Simulation summary

ScZnIn (P63mc) was studied in DFT (r2SCAN), where its spectral extent of optical hyperbolicity equals 0.00 eV and its absorptive part ε$_2$ of the interband dielectric function averaged from 800 to 2500 nm equals 28.
MgV$_2$Rh$_9$ (P4/mmm, No. 123) was studied in DFT (r2SCAN), where its spectral extent of optical hyperbolicity equals 0.00 eV and its absorptive part ε$_2$ of the interband dielectric function averaged from 800 to 2500 nm equals 73.
SrSn8 (I4/mmm) was studied in DFT (r2SCAN), where its spectral extent of optical hyperbolicity equals 0.00 eV and its absorptive part ε$_2$ of the interband dielectric function averaged from 800 to 2500 nm equals 76.
TiNb$_3$ (P4/mmm, No. 123) was studied in DFT (r2SCAN), where its spectral extent of optical hyperbolicity equals 0.00 eV and its absorptive part ε$_2$ of the interband dielectric function averaged from 800 to 2500 nm equals 49.
Ti4AuSbN2 (P-6m2) was studied in DFT (r2SCAN), where its spectral extent of optical hyperbolicity equals 0.00 eV and its absorptive part ε$_2$ of the interband dielectric function averaged from 800 to 2500 nm equals 46.
Within DFT (r2SCAN), Fe$_4$CoSi (P4/mmm, No. 123) is found to have a spectral extent of optical hyperbolicity of 0.00 eV and an absorptive part ε$_2$ of the interband dielectric function averaged from 800 to 2500 nm of 41.
Within DFT (r2SCAN), YbAu3Ga7 (R-3c) is found to have a spectral extent of optical hyperbolicity of 0.00 eV and an absorptive part ε$_2$ of the interband dielectric function averaged from 800 to 2500 nm of 51.
Within r2SCAN+rVV10, Te (R$\bar{3}$m, No. 166) is found to have a spectral extent of optical hyperbolicity of 0.03 eV and an absorptive part ε$_2$ of the interband dielectric function averaged from 800 to 2500 nm of 14.
Within DFT (r2SCAN), Au8InGe2 (C2/m) is found to have a spectral extent of optical hyperbolicity of 0.00 eV and an absorptive part ε$_2$ of the interband dielectric function averaged from 800 to 2500 nm of 71.
Within DFT (r2SCAN), Ca3InSn2 (P4/mmm) is found to have a spectral extent of optical hyperbolicity of 0.00 eV and an absorptive part ε$_2$ of the interband dielectric function averaged from 800 to 2500 nm of 37.
HfTaCAs (P$\bar{3}$m1, No. 164) was studied in DFT (r2SCAN), where its spectral extent of optical hyperbolicity equals 0.00 eV and its absorptive part ε$_2$ of the interband dielectric function averaged from 800 to 2500 nm equals 41.
Within DFT (r2SCAN), LaN$_2$ (C2/c, No. 15) is found to have a spectral extent of optical hyperbolicity of 1.07 eV and an absorptive part ε$_2$ of the interband dielectric function averaged from 800 to 2500 nm of 3.4.
Within DFT (r2SCAN), Ti$_5$TaAl$_4$ (P4/mmm, No. 123) is found to have a spectral extent of optical hyperbolicity of 0.01 eV and an absorptive part ε$_2$ of the interband dielectric function averaged from 800 to 2500 nm of 39.
LuPdAl (P-62m) was studied in DFT (r2SCAN), where its spectral extent of optical hyperbolicity equals 0.00 eV and its absorptive part ε$_2$ of the interband dielectric function averaged from 800 to 2500 nm equals 33.
MgPd$_2$In$_3$ (Cmcm, No. 63) was studied in DFT (r2SCAN), where its spectral extent of optical hyperbolicity equals 0.00 eV and its absorptive part ε$_2$ of the interband dielectric function averaged from 800 to 2500 nm equals 48.
Within DFT (r2SCAN), Mg$_2$Pd$_2$Sn (Immm, No. 71) is found to have a spectral extent of optical hyperbolicity of 0.00 eV and an absorptive part ε$_2$ of the interband dielectric function averaged from 800 to 2500 nm of 26.